transition-state theory on HSE06-D3(BJ)//r²SCAN+rVV10 gives the etch step (*Si)2(*SiH)SiH + HF(g) + HF(g) → (*Si)2(*SiH)SiF + HF(g) + H2(g) (HF replacing H, with a second HF as the proton's relay) on Si(100)-(2×1), with one H on each dimer atom (1.18 nm² cell) (remark: r2SCAN+rVV10 missed its lab check on barriers) a base-10 logarithm of the forward rate constant in s⁻¹ at 25 °C, with the adsorbed state as the initial state of -8.7, a base-10 logarithm of the forward rate constant in s⁻¹ at 250 °C, with the adsorbed state as the initial state of -0.1 and a base-10 logarithm of the forward rate constant in s⁻¹ at 600 °C, with the adsorbed state as the initial state of 4.5.
transition-state theory on rev-vdW-DF2//r²SCAN+rVV10 gives the etch step *RuO2 + *F → RuO2F(g) (the Ru is an adatom, and takes F from the terrace) on Ru(0001) with 1.0×10¹⁴ F/cm² on its terrace (1.01 nm² supercell) (remark: not checked against measurements; a higher saddle may lie on the way; a structure isn't fully relaxed; its electronic state is in doubt; the products lie above the transition state) a log10 of the rate constant of the barrier-crossing step at 25 °C, with k in s⁻¹ of 5.0, a log10 of the rate constant of the barrier-crossing step at 250 °C, with k in s⁻¹ of 8.2 and a log10 of the rate constant of the barrier-crossing step at 600 °C, with k in s⁻¹ of 9.9.
transition-state theory on RPBE//r²SCAN+rVV10 gives the etch step *NbOF2 + *F → NbOF3(g) (the Nb is an adatom, and takes F from the terrace) on Nb(110) with 3.3×10¹⁴ F/cm² on its terrace (1.23 nm² supercell) (remark: not checked against measurements; its electronic state is in doubt; the products lie above the transition state) a log10 of the rate constant of the barrier-crossing step at 25 °C, with k in s⁻¹ of 4.1, a log10 of the rate constant of the barrier-crossing step at 250 °C, with k in s⁻¹ of 7.8 and a log10 of the rate constant of the barrier-crossing step at 600 °C, with k in s⁻¹ of 9.7.
transition-state theory on r²SCAN+rVV10 gives the reaction H* + H* → H2(g) (recombinative desorption) at neighbouring atoms of two dimers in one row (Si-H and Ge-H) on clean Si(001)-(2×1) apart from the reaction site (2.36 nm² supercell) (remark: this method missed its lab check on barriers; the reference surface relaxed to a lower form) a log10 of k in 1/s for the activated step at a temperature of 400 °C of -0.5, a log10 of k in 1/s for the activated step at a temperature of 600 °C of 2.7, a log10 of k in 1/s for the activated step at a temperature of 800 °C of 4.7 and a log10 of k in 1/s for the activated step at a temperature of 1000 °C of 6.1.